## TaNbCo₄ [Pmma, #51], 2/2 superlattice
r2SCAN meta-GGA results
density of states within about 0.4 eV of the Fermi level: 1.387 states/eV per atom

## PbSnSe2, sheet
HSE06+BSE results
binding energy of the lowest direct exciton: 0.404 eV
energy of the lowest bright exciton: 1.138 eV